DFT results

At the DFT-PBEsol level, Ru₂ScNaO₆ (space group I-42m) shows an enthalpy of formation of -1.7 eV per atom.